Computed values

We ran DFT (PBEsol) on Nb2Ti2CN3 in Cmmm (uniaxial strain ε = -0.75% along [001]) and found that its DOS near EF (about ±0.2 eV) is 0.395 states/eV per atom, its total energy per atom referenced to zero strain is 0.778 meV/atom and its uniaxial stress (+ tensile, − compressive) is -2.927 GPa.
We ran DFT (PBE) on SiSn in R3m and found that its DOS near EF (about ±0.2 eV) is 0.094 states/eV per atom.